First-principles data

r²SCAN+rVV10 run on LuPO₄ (I4₁/a), (001) surface, 13.7 Å thick finished: electron affinity (EA) = 1.90 eV
WC run on Ca3SeC3 (P-6m2), (11-20) surface, 10.1 Å film finished: electron affinity (EA) = 2.63 eV
r2SCAN run on BaAu₂SiSe₄ (I222), (001) surface, 8.2 Å thick finished: electron affinity (EA) = 3.52 eV
HSE06 run on AcSCl (F-43m), (110) surface, 12.3 Å thick finished: electron affinity (EA) = 1.41 eV
PBEsol run on RbKCdO₂ (I4mm), (110) surface, 5.6 Å thick finished: electron affinity (EA) = 1.95 eV
r²SCAN+D3(BJ)-ATM run on InGa₂As₃ (C2), (100) surface, 18.4 Å thick finished: electron affinity (EA) = 4.04 eV
HSE06 run on MgHg₂Se₃ (Imm2), (100) surface, 4.3 Å thick finished: electron affinity (EA) = 3.72 eV
r²SCAN+D3(BJ)-ATM run on KAuS₃ (C2/c), (001) surface, 13.8 Å thick finished: electron affinity (EA) = 3.01 eV
PBEsol run on Bi₂Si₂O₇ (C2/m), (110) surface, 11.1 Å thick finished: electron affinity (EA) = 3.40 eV
HSE12s run on Hg2SeTe (Pmn21), (100) surface, 13.4 Å film finished: electron affinity (EA) = 4.51 eV
vdW-DF run on Zn5Se3Te2 (R3m), (11-20) surface, 4.1 Å film finished: electron affinity (EA) = 2.81 eV
r²SCAN+D3(BJ) run on Hf₂S₃Se (P2₁/m), freestanding sheet, thickness of 3 layers finished: electron affinity (EA) = 5.12 eV
HSE12s run on GaI₂ (C2), (100) surface, 20.6 Å thick finished: electron affinity (EA) = 3.63 eV
LDA+SOC run on 2H-CdI₂ (P-3m1), freestanding sheet, thickness of 3 layers finished: electron affinity (EA) = 4.24 eV
r2SCAN run on CaZn₂Bi₂ (P-3m1), (10-11) surface, 3.5 Å thick finished: electron affinity (EA) = 3.51 eV
HSE06 run on V₂Se₃ (P-1), (010) surface, 13.2 Å thick (remark: not the ground state; doubtful: this k-mesh is coarse for a metal) finished: electron affinity (EA) = 5.12 eV
HSE06 run on CsMnInCl6 (P312), (11-20) surface, 9.8 Å film finished: electron affinity (EA) = 3.45 eV
r2SCAN run on SrMg₂P₂ (P-3m1), (11-20) surface, 6.4 Å thick finished: electron affinity (EA) = 2.96 eV
LDA run on In₄GaAs₃Sb₂ (R3m), (11-20) surface, 6.6 Å thick finished: electron affinity (EA) = 4.61 eV
HSE06 run on Cu₂SiS₃ (Fdd2), (010) surface, 5.5 Å thick finished: electron affinity (EA) = 4.87 eV
LDA run on Cs₃F₂Cl (P-3m1), (11-20) surface, 11.0 Å thick finished: electron affinity (EA) = 1.46 eV
HSE06 run on CsBeBr₃ (Cmc2₁), (010) surface, 7.1 Å thick finished: electron affinity (EA) = 1.31 eV
HSE06 run on BaVF₆ (R-3m), (11-20) surface, 3.7 Å thick finished: electron affinity (EA) = 4.61 eV
r²SCAN+D4 run on perovskite LuGaO3 (Pnma), (100) surface, 5.5 Å film finished: electron affinity (EA) = 3.06 eV